DFT results

## orthorhombic CrHf3N5 in Cmcm
DFT-r2SCAN results
mean atomic volume: 11.2 Å3/atom

## triclinic YReNSeF2 in P-1
r²SCAN+rVV10 results
mean atomic volume: 17.2 Å3/atom

## triclinic ZrAs2Se5 in P-1
r²SCAN+rVV10 results
mean atomic volume: 26.5 Å3/atom

## monoclinic Hf3S5 in C2/m
r²SCAN+rVV10 results
mean atomic volume: 20.5 Å3/atom